Simulation summary

compound; symmetry; case; method; remark; result; experimental value
2H-CuInO₂; -; (0001) biaxial strain, ε = -3%; HSEsol; -; calculated band-gap energy 1.71 eV; -
orthorhombic TaNbO₅; Pmc2₁; -; DFT (PBEsol); doubtful; electron band mass 0.65 m_0; -
orthorhombic H; Cmmm; shear strain of +1.5% between the [010] and [100] directions; HSE06@PBE; -; calculated band-gap energy 9.81 eV; unstrained H2 (solid, P63/mmc): band gap = 15.0 eV (solid molecular hydrogen)
orthorhombic ordered Ge₀.₅Sn₀.₅O₂; Cmmm; -; GW (G0W0 from PBE); -; calculated band-gap energy 2.64 eV; -
tetragonal ordered Hf₀.₅Zr₀.₅O₂; P-4m2; (110) biaxial strain, ε = -1.6%; DFT (PBEsol); -; static dielectric constant ε0 39.7; Hf0.5Zr0.5O2 (alloy, Pca21): static permittivity = 33.66 (at 100 kHz, 12 nm ALD ferroelectric film between TiN electrodes, annealed at 500 °C, from butterfly-shaped voltage sweep, capacitance-voltage)
monoclinic PdAu₄; C2/m; under biaxial strain of +3% in the (010) plane, other dimensions fixed; DFT (PBEsol); doubtful: the k-mesh, or the interpolation on it, may be too coarse; density of states within about 0.2 eV of the Fermi energy 0.364 states/eV per atom; -
rhombohedral ordered HgSe₀.₂₅Te₀.₇₅; R3m; -; PET-MAD-S 1.6+D3(BJ) (machine-learned potential); -; lowest ω_opt(Γ) (< 0 if imaginary) 12.22 cm-1; -
monoclinic In₅S₅Cl; P2₁/m; (001) biaxial strain, ε = +1.5%; DFT (PBE); -; calculated band-gap energy 1.16 eV; -